Task: estimate the RPBE result for a single B atom adsorbed on Mo(211) (remark: not checked against measurements).
Answer: adatom binding energy relative to the free atom (negative = bound) -5.884 eV

Task: estimate the r²SCAN+rVV10 result for an isolated W adatom on Rh(111) under 3% biaxial tensile strain (remark: this method missed its lab check on metal adatoms; the slab's magnetism may be an artefact).
Answer: adatom binding energy relative to the free atom (negative = bound) -6.712 eV

Q: What does r²SCAN+rVV10 give for a lone Ru adatom on 1.5% biaxially compressed Ni(111) (remark: this method missed its lab check on metal adatoms)?
A: The adatom binding energy relative to the free atom (negative = bound) is -4.569 eV.

Q: What does PBEsol give for a single Hf atom adsorbed on W(110) (remark: the same calculation in r2SCAN+rVV10 missed its lab check on metal adatoms)?
A: The adatom binding energy relative to the free atom (negative = bound) is -6.997 eV.

Q: What does r²SCAN+rVV10 give for a lone Ti adatom on 1.5% biaxially compressed Cu(110) (remark: this method missed its lab check on metal adatoms)?
A: The adatom binding energy relative to the free atom (negative = bound) is -3.909 eV.

Task: estimate the PBEsol result for a single Ta adatom on one-layer MoTe2 (remark: the same calculation in r2SCAN+rVV10 missed its lab check on metal adatoms; a closer site of lower spin may have been missed; the adatom is metastable, as it's lower once it enters or rearranges the surface).
Answer: adatom binding energy relative to the free atom (negative = bound) -2.759 eV

Task: estimate the HSE06+D3(BJ)//r²SCAN+rVV10 result for a single Ge atom adsorbed on monolayer 1T-ZrS2 (remark: not checked against measurements; the program warned about an electronic state; may depend on the cell and k-mesh).
Answer: adatom binding energy relative to the free atom (negative = bound) -2.370 eV

Task: estimate the PBEsol result for a single W adatom on Ti(0001) under 3% of biaxial compression (remark: the same calculation in r2SCAN+rVV10 missed its lab check on metal adatoms; the program warned about an electronic state; functionals disagree on its spin; the clean slab's structure differs between functionals).
Answer: adatom binding energy relative to the free atom (negative = bound) -7.105 eV

Q: What does PBEsol give for a single Bi atom adsorbed on Ru(0001) (remark: the same calculation in r2SCAN+rVV10 missed its lab check on metal adatoms)?
A: The adatom binding energy relative to the free atom (negative = bound) is -4.575 eV.

Q: What does r²SCAN+rVV10 give for a single Hf adatom on one-layer WS2 (remark: this method missed its lab check on metal adatoms; the adatom is metastable, as it's lower once it enters or rearranges the surface; functionals disagree on its spin)?
A: The adatom binding energy relative to the free atom (negative = bound) is -2.166 eV.

Task: estimate the PBEsol result for a single Mo adatom on Au(111) under 3% of biaxial tension (remark: the same calculation in r2SCAN+rVV10 missed its lab check on metal adatoms; the adatom is only metastable, as it can enter the surface; the adatom is metastable, as it's lower once it enters or rearranges the surface; functionals disagree on its spin).
Answer: adatom binding energy relative to the free atom (negative = bound) -3.110 eV

Task: estimate the PBEsol result for a single H adatom on bare wurtzite ZnO(10-10) (remark: not checked against measurements).
Answer: adatom binding energy relative to the free atom (negative = bound) -2.620 eV

Q: What does r²SCAN+rVV10 give for a single Al adatom on Al(111) with Bi in a quarter of its top layer (remark: this method missed its lab check on metal adatoms; the adatom is metastable, as it's lower once it enters or rearranges the surface; the added element's arrangement is assumed)?
A: The adatom binding energy relative to the free atom (negative = bound) is -2.819 eV.

Q: What does RPBE give for a lone Mn adatom on 1.5% biaxially compressed Ta(110) (remark: the same calculation in r2SCAN+rVV10 missed its lab check on metal adatoms)?
A: The adatom binding energy relative to the free atom (negative = bound) is -3.041 eV.

Task: estimate the RPBE result for an isolated Sn adatom on the bare TiC(100) surface (remark: the same calculation in r2SCAN+rVV10 missed its lab check on metal adatoms).
Answer: adatom binding energy relative to the free atom (negative = bound) -2.185 eV

Q: What does r²SCAN+rVV10 give for an isolated Ag adatom on the bare InAs(110) surface (remark: this method missed its lab check on metal adatoms)?
A: The adatom binding energy relative to the free atom (negative = bound) is -1.890 eV.

Q: What does PBEsol give for V adatom on adsorbate-free, siloxane-terminated α-quartz SiO2(0001), single-adatom limit (remark: the same calculation in r2SCAN+rVV10 missed its lab check on metal adatoms)?
A: The adatom binding energy relative to the free atom (negative = bound) is -0.339 eV.

Q: What does PBEsol give for a single Pt atom adsorbed on monolayer 1T-PtS2 (remark: the same calculation in r2SCAN+rVV10 missed its lab check on metal adatoms)?
A: The adatom binding energy relative to the free atom (negative = bound) is -3.685 eV.

Q: What does r²SCAN+rVV10 give for an isolated B adatom on the clean, W-terminated WC(0001) surface (remark: not checked against measurements)?
A: The adatom binding energy relative to the free atom (negative = bound) is -5.453 eV.

Q: What does r²SCAN+rVV10 give for a single Ga adatom on one-layer WSe2 (remark: this method missed its lab check on metal adatoms)?
A: The adatom binding energy relative to the free atom (negative = bound) is -0.926 eV.

Q: What does r²SCAN+rVV10 give for a single Cr adatom on bare tetragonal W2N(001), of the β-Mo2N type (remark: this method missed its lab check on metal adatoms; the adatom is metastable, as it's lower once it enters or rearranges the surface; the slab's magnetism may be an artefact; the surface is metastable, as it has a lower form)?
A: The adatom binding energy relative to the free atom (negative = bound) is -2.822 eV.

Task: estimate the HSE06+D3(BJ)//r²SCAN+rVV10 result for a single H adatom on one-layer MoSe2 (remark: not checked against measurements).
Answer: adatom binding energy relative to the free atom (negative = bound) -1.098 eV